Computed values

Task: estimate the r2SCAN+rVV10 result for the reaction RuEt(CO)2* + H2 → RuH(CO)2* + C2H6 on methylated amorphous SiO2 (a model of SiOCH), with 2.8 Si-CH3 and 1.4 OH per nm², carrying the product of O-H* + RuCpEt(CO)2 → O-RuEt(CO)2* + CpH (1.45 nm² cell) (remark: not checked against measurements; one patch of a glass that a learned potential made; the adsorbed molecule has a nearly broken bond; the slab may have a lower form).
Answer: activation barrier relative to the adsorbed state 0.06 eV

Q: What does ωB97M-V//r2SCAN+rVV10 give for the reaction Cl* + H* → HCl(g) (recombinative desorption) with one atom from each of two neighbouring top atoms that aren't dimerised (SiH-Cl and SiH-H) on otherwise H-covered Si(001)-2×1, strained by +1.5% in its plane (2.44 nm² cell) (remark: r2SCAN+rVV10 missed its lab check on barriers; a lower path may exist)?
A: The Ea is 2.41 eV and the reverse barrier from the adsorbed products is 1.50 eV.